CrO6Sr2Ta [Fm-3m, #225] by r²SCAN+U => magnetization M 0.00 Bohr magnetons per atom
Fe15O16 [P1] by r²SCAN+U => magnetization M 0.13 Bohr magnetons per atom
GaNSr2 [Cmcm, #63] by r²SCAN => magnetization M 0.00 Bohr magnetons per atom
zinc indate (ZnIn2O4) [Imma, #74] by r²SCAN => magnetization M 0.00 Bohr magnetons per atom
Cl2CuO6Se2Sr2 [P21/c, #14] by r²SCAN => magnetization M 0.00 Bohr magnetons per atom
AuBa2In3 [Cm, #8] by r²SCAN (remark: the magnetic order is undecided) => magnetization M 0.05 Bohr magnetons per atom
MnO6RbWY [P21, #4] by r²SCAN+U => magnetization M 0.00 Bohr magnetons per atom
beta-LiO2Rh by HSE => magnetization M 0.00 Bohr magnetons per atom
CrO5PZn [C2/c, #15] by r²SCAN+U => magnetization M 0.00 Bohr magnetons per atom
InN2Y3 [P63/mmc, #194] by r²SCAN => magnetization M 0.00 Bohr magnetons per atom
MnN [F-43m] by r²SCAN+rVV10 => magnetization M 0.00 Bohr magnetons per atom
CdGe2O5 [P-1] by r²SCAN+rVV10 => magnetization M 0.00 Bohr magnetons per atom
Al8Fe4Sc [I4/mmm, #139] by r²SCAN => magnetization M 0.51 Bohr magnetons per atom
CoGeZr [Pnma, #62] by r²SCAN+rVV10 => magnetization M 0.00 Bohr magnetons per atom
Si2Se [Imma] by r²SCAN+rVV10 => magnetization M 0.00 Bohr magnetons per atom
AlFeGe [Fddd, #70] by r²SCAN => magnetization M 0.58 Bohr magnetons per atom